Computed values

Within r2SCAN+rVV10, trigonal S2Zr (P-3m1) (1T phase, slip plane (0001), shear direction [1-100], remaining stresses relaxed to zero) (remark: the indices depend on the axes' setting, which may be turned 180° about c from the usual one) is found to have a d(Zr–S) of the most stretched bond at shear strain γ = 0% of 2.566 Å, a d(Zr–S) of the most stretched bond at shear strain γ = 1.4% of 2.566 Å, a d(Zr–S) of the most stretched bond at shear strain γ = 3.5% of 2.566 Å, a d(Zr–S) of the most stretched bond at shear strain γ = 7% of 2.566 Å, a d(Zr–S) of the most stretched bond at shear strain γ = 8.8% of 2.566 Å and a d(Zr–S) of the most stretched bond at shear strain γ = 10.5% of 2.566 Å.